perovskite BaTiO3 with 2 substitutional Er_Ti and 1 V_O in 8 formula units, stress-free P1 cell, most stable ordering found, pseudocubic frame with a ≤ b ≤ c, single-domain state at 0 K, strain held fixed by PBEsol (remark: the same calculation in r2SCAN+rVV10 missed its lab check) => mean static permittivity 28.6, static permittivity along a 28.2, static permittivity along b 28.2, static permittivity along c 29.6
yttrium and vanadium co-doped Hf0.5Zr0.5O2, monoclinic P21/c polymorph, 9.38% and 9.38% of cation sites respectively, fully relaxed, single Hf13Zr13Y3V3O64 SQS by LDA => mean static permittivity (at fixed strain) 22.7, lowest principal static permittivity (at fixed strain) 18.2, middle principal static permittivity (at fixed strain) 24.5, highest principal static permittivity (at fixed strain) 25.5
monoclinic (P21/c) Hf0.5Zr0.5O2 with Ga on 3.12% and Sc on 3.12% of cation sites and compensating vacancies on 1.56% of O sites, fully relaxed, single Hf15Zr15GaScO63 SQS by PBEsol => mean static permittivity (at fixed strain) 19.5, lowest principal static permittivity (at fixed strain) 16.5, middle principal static permittivity (at fixed strain) 20.4, highest principal static permittivity (at fixed strain) 21.6
monoclinic (P21/c) ZrO2 with Na on 6.25% of the cation sites and compensating vacancies on 4.69% of the O sites, stress-free, one quasi-random Zr30Na2O61 cell by r2SCAN+rVV10 => mean static permittivity (at fixed strain) 18.8, lowest principal static permittivity (at fixed strain) 16.1, middle principal static permittivity (at fixed strain) 19.6, highest principal static permittivity (at fixed strain) 20.6
Tb-doped tetragonal (P42/nmc) ZrO2 with Tb on 18.8% of cation sites and compensating vacancies on 4.69% of O sites, fully relaxed, single Zr26Tb6O61 SQS by r²SCAN (remark: the same calculation in r2SCAN+rVV10 missed its lab check; the tetragonal cell is distorted, and is tetragonal only on average; nearer to cubic than to tetragonal) => mean static permittivity (at fixed strain) 34.5, lowest principal static permittivity (at fixed strain) 30.6, middle principal static permittivity (at fixed strain) 35.8, highest principal static permittivity (at fixed strain) 37.0
monoclinic (P21/c) ZrO2 with Sr on 3.12% of the cation sites and Nb on 6.25% of the cation sites, stress-free, one quasi-random Zr29Nb2SrO64 cell by LDA => mean static permittivity (at fixed strain) 20.5, lowest principal static permittivity (at fixed strain) 16.4, middle principal static permittivity (at fixed strain) 21.6, highest principal static permittivity (at fixed strain) 23.6
monoclinic (P21/c) ZrO2 with Si on 3.12% of the cation sites and Sn on 3.12% of the cation sites, stress-free, one quasi-random Zr30SiSnO64 cell by r2SCAN+rVV10 => mean static permittivity (at fixed strain) 19.1, lowest principal static permittivity (at fixed strain) 15.9, middle principal static permittivity (at fixed strain) 19.6, highest principal static permittivity (at fixed strain) 21.7
SrZrO3 in the perovskite structure with 1 vacant Sr site and 1 vacant O site for every 8 formula units, stress-free Pm cell, most stable ordering found, pseudocubic frame with a ≤ b ≤ c, single-domain state at 0 K, strain held fixed by PBEsol (remark: the same calculation in r2SCAN+rVV10 missed its lab check; the cell is polar, so this may be a frozen ferroelectric's response) => mean static permittivity 31.2, static permittivity along a 30.7, static permittivity along b 29.3, static permittivity along c 33.6
anatase TiO2 with 2 La for Ti and 1 W for Ti in 16 formula units, lowest arrangement found, stress-free, space group P1, the ideal anatase cell's axes a ≤ b, single domain at 0 K and fixed strain by r2SCAN+rVV10 with PBEsol's Born charges and ε∞ (remark: this method missed its lab check; the cell is polar, so this may be a frozen ferroelectric's response) => mean static permittivity 40.2, static permittivity along a 42.8, static permittivity along b 53.1, static permittivity along c 24.8
Ruddlesden–Popper (RP) compound Ca4Zr3O10, (001) film at +2% biaxial strain, space group Pc, the ideal Ruddlesden-Popper cell's axes a ≤ b, single domain at 0 K and fixed strain by PBEsol (remark: not checked against measurements; the Ruddlesden-Popper cell can't hold tilts that may lower it; the cell is polar, so this may be a frozen ferroelectric's response) => mean static permittivity 30.9, static permittivity normal to the film 23.3, static permittivity along a 34.7, static permittivity along b 34.7, static permittivity along c 23.3
monoclinic (P21/c) Hf0.5Zr0.5O2 with Y on 3.12% of the cation sites and P on 3.12% of the cation sites, stress-free, one quasi-random Hf15Zr15YPO64 cell by PBEsol => mean static permittivity (at fixed strain) 19.5, lowest principal static permittivity (at fixed strain) 16.5, middle principal static permittivity (at fixed strain) 20.4, highest principal static permittivity (at fixed strain) 21.8
tetragonal P42/nmc Hf0.5Zr0.5O2 with Ga and P substituting 6.25% and 6.25% of the cations, respectively, fully relaxed, single Hf14Zr14Ga2P2O64 SQS by LDA (remark: the same calculation in r2SCAN+rVV10 missed its lab check; the tetragonal cell is distorted, and is tetragonal only on average) => mean static permittivity (at fixed strain) 31.8, lowest principal static permittivity (at fixed strain) 20.0, middle principal static permittivity (at fixed strain) 31.7, highest principal static permittivity (at fixed strain) 43.8